Computed values

At the rev-vdW-DF2 level, a C5H5 overlayer on Si-terminated CoSi2(111) (surface cell area 1.49 nm²) (remark: not checked against measurements) shows a mean formation energy per adsorbate (0.7 per nm², against CH4(g) and H2(g)) of 5.36 eV, a mean formation energy per adsorbate (1.3 per nm², against CH4(g) and H2(g)) of 5.42 eV, a mean formation energy per adsorbate (2.0 per nm², against CH4(g) and H2(g)) of 5.44 eV, a mean formation energy per adsorbate (2.7 per nm², against CH4(g) and H2(g)) of 5.50 eV, a mean formation energy per adsorbate (4.0 per nm², against CH4(g) and H2(g)) of 5.78 eV and a mean formation energy per adsorbate (4.7 per nm², against CH4(g) and H2(g)) of 5.89 eV. According to optB88-vdW//rev-vdW-DF2, layer of I adatoms on the (111) surface of Pt (surface cell area 1.29 nm²) has a mean formation energy per adsorbate (5.4 per nm², against I2(g)) of -1.47 eV, a mean formation energy per adsorbate (6.2 per nm², against I2(g)) of -1.38 eV and a mean formation energy per adsorbate (7.0 per nm², against I2(g)) of -1.32 eV. According to r2SCAN+rVV10//rev-vdW-DF2, the molybdenum (111) surface with adsorbed SiF (surface cell area 1.2 nm²) has a mean formation energy per adsorbate (12.5 per nm², against HF(g), SiH4(g) and H2(g)) of -2.56 eV. At the RPBE//rev-vdW-DF2 level, the copper (111) surface with adsorbed OH (surface cell area 0.9 nm²) shows a mean formation energy per adsorbate (1.1 per nm², against H2O(g) and H2(g)) of 0.44 eV, a mean formation energy per adsorbate (4.4 per nm², against H2O(g) and H2(g)) of 0.47 eV, a mean formation energy per adsorbate (6.7 per nm², against H2O(g) and H2(g)) of 0.47 eV, a mean formation energy per adsorbate (8.9 per nm², against H2O(g) and H2(g)) of 0.50 eV, a mean formation energy per adsorbate (13.3 per nm², against H2O(g) and H2(g)) of 0.80 eV and a mean formation energy per adsorbate (14.4 per nm², against H2O(g) and H2(g)) of 0.93 eV. At the optB88-vdW//rev-vdW-DF2 level, Ru/Ru(10-15) (surface cell area 1.35 nm²) (remark: not checked against measurements; lies above a mixture of thinner and denser layers in rev-vdW-DF2) shows a mean formation energy per adsorbate (3.0 per nm², against Ru(s)) of 0.06 eV, a mean formation energy per adsorbate (11.8 per nm², against Ru(s)) of 0.06 eV and a mean formation energy per adsorbate (14.8 per nm², against Ru(s)) of 0.06 eV. At the rev-vdW-DF2 level, an adlayer of TiCp on Si-terminated C54-TiSi2(111) (1.36 nm² cell) (remark: not checked against measurements; lies above a mixture of thinner and denser layers in rev-vdW-DF2) shows a mean formation energy per adsorbate (3.7 per nm², against Ti(s), CH4(g) and H2(g)) of 3.80 eV. According to r2SCAN+rVV10//rev-vdW-DF2, an adlayer of atomic Mo on Si-terminated hexagonal MoSi2(10-11) (1.07 nm² cell) (remark: not checked against measurements) has a mean formation energy per adsorbate (0.9 per nm², against Mo(s)) of 1.01 eV. At the rev-vdW-DF2 level, an adlayer of Me-amd on Ni-terminated δ-Ni2Si(100) (axes b < a < c) (1.05 nm² cell, Me-amd: N,N'-dimethylacetamidinate) (remark: not checked against measurements) shows a mean formation energy per adsorbate (1.0 per nm², against CH4(g), NH3(g) and H2(g)) of 2.91 eV, a mean formation energy per adsorbate (1.9 per nm², against CH4(g), NH3(g) and H2(g)) of 2.89 eV, a mean formation energy per adsorbate (2.9 per nm², against CH4(g), NH3(g) and H2(g)) of 2.88 eV and a mean formation energy per adsorbate (3.8 per nm², against CH4(g), NH3(g) and H2(g)) of 3.08 eV.